First-principles data

gas-phase dissociative electron attachment e⁻ + SiMe2F(NHSiMe3) → SiMe2(NHSiMe3) + F⁻ by B2GP-PLYP-D3(BJ)//ωB97X-D3(BJ) (remark: not checked against measurements) => thermochemical onset at 0 K 3.53 eV